When Al3Co4Si [R3] (+0.8% biaxial strain in the (0001) plane) is calculated with SevenNet-l3i5 (machine-learned potential), the volume is 12 Å³ per atom.
We ran MACE-MPA-0 (machine-learned potential) on Sn2Ag3Ni3 [Pmm2] (+1.6% uniaxial strain along [001]) and found that its volume is 16 Å³ per atom.